First-principles data

Crystal  Case  Functional  Remark  Electron-impact ionization rate coefficient (Maxwellian electrons, kT = 2 eV) [m³/s]  Electron-impact ionization rate coefficient (Maxwellian electrons, kT = 3 eV) [m³/s]  Electron-impact ionization rate coefficient (Maxwellian electrons, kT = 5 eV) [m³/s]  Electron-impact ionization rate coefficient (Maxwellian electrons, kT = 10 eV) [m³/s]
gaseous Zr(OMe)4(PH3)  name: tetramethoxo(phosphine)zirconium  binary-encounter-Bethe (BEB) theory on G0W0 levels//ωB97X-D3(BJ)  not checked against measurements  7.7e-16  6.2e-15  4e-14  2.1e-13
gaseous InMe(Me-amd)  name: (N,N'-dimethylacetamidinato)(methyl)indium  binary-encounter-Bethe (BEB) theory on G0W0 levels//ωB97X-D3(BJ)  not checked against measurements  1.4e-15  7.9e-15  4e-14  1.8e-13
gaseous ReBr3  name: rhenium tribromide  binary-encounter-Bethe (BEB) theory on G0W0 levels//ωB97X-D3(BJ)  not checked against measurements  7e-16  5.4e-15  3.3e-14  1.5e-13
gaseous CoEt(CO)4  name: tetracarbonyl(ethyl)cobalt  binary-encounter-Bethe (BEB) theory on G0W0 levels//ωB97X-D3(BJ)  not checked against measurements  4.8e-16  3.5e-15  2.2e-14  1.3e-13
gaseous InCl3(AsH3)  name: (arsine)trichloroindium  binary-encounter-Bethe (BEB) theory on G0W0 levels//ωB97X-D3(BJ)  not checked against measurements  4.2e-16  3.9e-15  2.7e-14  1.4e-13
gaseous Ir(thd)  name: (2,2,6,6-tetramethyl-3,5-heptanedionato)iridium  binary-encounter-Bethe (BEB) theory on G0W0 levels//ωB97X-D3(BJ)  not checked against measurements  3.1e-15  1.6e-14  7.6e-14  3.3e-13
gaseous 1-C4H8  name: 1-butene  binary-encounter-Bethe (BEB) theory on G0W0 levels//ωB97X-D3(BJ)  not checked against measurements  2.2e-16  1.9e-15  1.4e-14  7.5e-14
gaseous CF2I2  name: difluorodiiodomethane  binary-encounter-Bethe (BEB) theory on G0W0 levels//ωB97X-D3(BJ)  not checked against measurements  5.2e-16  4e-15  2.3e-14  1.1e-13
gaseous Y(SH)2  name: bis(sulfanyl)yttrium  binary-encounter-Bethe (BEB) theory on G0W0 levels//ωB97X-D3(BJ)  not checked against measurements  1.7e-15  8.5e-15  3.8e-14  1.4e-13
gaseous MoCp2F  name: bis(cyclopentadienyl)fluoromolybdenum  binary-encounter-Bethe (BEB) theory on G0W0 levels//ωB97X-D3(BJ)  not checked against measurements  2.4e-15  1.2e-14  5.7e-14  2.5e-13
gaseous GaMe2(SiCl3)  name: dimethyl(trichlorosilyl)gallium  binary-encounter-Bethe (BEB) theory on G0W0 levels//ωB97X-D3(BJ)  not checked against measurements  4.9e-16  4.4e-15  3.1e-14  1.6e-13
gaseous GaCl2(NEt2)  name: dichloro(diethylamido)gallium  binary-encounter-Bethe (BEB) theory on G0W0 levels//ωB97X-D3(BJ)  not checked against measurements  4.7e-16  4.1e-15  2.9e-14  1.6e-13
gaseous Cr(CO)4(PH3)  name: tetracarbonyl(phosphine)chromium  binary-encounter-Bethe (BEB) theory on Hartree-Fock orbitals with an ωB97M-V threshold  not checked against measurements; its ionization threshold is unsure  6e-16  3.6e-15  2.1e-14  1.1e-13
gaseous LaCl2(SMe)  name: dichloro(methanethiolato)lanthanum  binary-encounter-Bethe (BEB) theory on G0W0 levels//ωB97X-D3(BJ)  not checked against measurements  7.5e-16  5.7e-15  3.4e-14  1.6e-13
gaseous Al2Me6  name: trimethylaluminium dimer  binary-encounter-Bethe (BEB) theory on G0W0 levels//ωB97X-D3(BJ)  not checked against measurements  6.1e-16  5.3e-15  3.6e-14  1.9e-13
gaseous WBr4  name: tungsten tetrabromide  binary-encounter-Bethe (BEB) theory on G0W0 levels//ωB97X-D3(BJ)  not checked against measurements  8.8e-16  6.6e-15  3.9e-14  1.8e-13